First-principles data

Calculations on a 2D sheet of ScSb3Te6 with HSEsol (remark: doubtful: it includes the strain energy of another functional's geometry) yield an energy of mixing from Sc2Te3 and Sb2Te3 as such sheets of -5.028 meV/atom.